First-principles data

| formula | space group | functional | calculated energy gap [eV] |
|---|---|---|---|
| PtSi2P4 | #10 | r2SCAN+rVV10 | 0.38 |
| LiAlSiSe4 | #82 | HSEsol | 3.75 |
| ZnBeSe2 | P-4m2 | r2SCAN+rVV10 | 1.94 |
| Sr4Mg3Zn5P8 | #156 | LAK | 1.59 |
| TiP2S6 | Fdd2 | HSE06 hybrid DFT | 2.38 |
| PbHfF6 | Cmme | HSE06 hybrid DFT | 6.64 |
| MnScInAlO6 | #156 | r2SCAN meta-GGA | 0.81 |
| HgSnS | P21/m | HSE06 with spin-orbit coupling | 0.00 |